{"compound": "Mg2(SeO3)F2", "space_group": "Pnma", "system": "N on O's site, site 4c at 0.16 0.25 0.1", "method": "r2SCAN with HSE06 band edges", "ε(1+/0) − E_v [eV]": 0.45, "donor ionization energy (1+/0) [eV]": 6.36, "acceptor ionization energy (0/1−) [eV]": 3.00, "E_c − ε(0/1−) [eV]": 3.81}
{"compound": "Pd(NO3)2", "space_group": "P21/c", "method": "r2SCAN+rVV10 with HSE06 band edges", "remark": "only lower bounds", "p-type doping limit above the VBM [eV]": -1.11}
{"compound": "wolframite-type magnesium molybdate", "space_group": "P2/c", "system": "Mo self-interstitial", "method": "hybrid DFT (HSE06)", "remark": "further charges may be stable", "ε(2+/1+) − E_v [eV]": 2.70, "E_c − ε(2+/1+) [eV]": 1.25, "ε(1+/0) − E_v [eV]": 3.03, "donor ionization energy (1+/0) [eV]": 0.92}
{"compound": "ordered Mg0.75Hg0.25S (110) surface", "space_group": "P-43m", "system": "top layer Mg2S2, then MgHgS2, from the bulk band edges", "method": "DFT (r2SCAN)", "EA [eV]": 4.03}
{"compound": "LaMg4Rh (001) surface", "space_group": "Pmma", "system": "top layer La, then 2 Mg", "method": "DFT (r2SCAN)", "outward relaxation of surface La atoms relative to the slab center [Å]": -0.22}
{"compound": "perovskite bismuth indate", "space_group": "Pna21", "system": "F on the O site, on the 4a site, fractional coordinates 0.17, 0.16, 0.23", "method": "r2SCAN with HSE06 band edges", "full width at half maximum of the emission band at 300 K for hole capture at charge 0 [eV]": 0.66}
{"compound": "K4HgAs2", "space_group": "R-3m", "system": "neutral As vacancy defect, As-rich", "method": "r2SCAN+rVV10", "formation energy [eV]": 2.09}
{"compound": "Y3Pd (001) surface", "space_group": "Pnma", "system": "top layer Pd, then Y", "method": "DFT (r2SCAN)", "electron work function [eV]": 3.35}
{"compound": "ordered Sc0.125Ga0.875N", "space_group": "Cm", "system": "N self-interstitial", "method": "r2SCAN with HSE06 band edges", "ε(2+/1+) − E_v [eV]": 1.05, "E_c − ε(2+/1+) [eV]": 2.33, "acceptor ionization energy (0/1−) [eV]": 2.64, "E_c − ε(0/1−) [eV]": 0.74}
{"compound": "nickel antimony sulfide (100) surface", "space_group": "P213", "system": "top layer SbS, then Ni", "method": "DFT (r2SCAN)", "outward relaxation of surface S atoms relative to the slab center [Å]": -0.09, "outward relaxation of surface Sb atoms relative to the slab center [Å]": 0.06}
{"compound": "SrV3O7 (001) surface", "space_group": "Pmmn", "system": "top layer Sr, then 2 O, O and 2 V, from the bulk band edges", "method": "r2SCAN+U", "EA [eV]": 1.02}
{"compound": "ordered Sn0.5Ge0.5O2", "space_group": "I41md", "system": "Ge-on-Sn antisite, at the chemical potential limit most favorable to the defect", "method": "r2SCAN with HSE06 band edges", "defect formation energy E^f for a mid-gap Fermi level [eV]": -0.07}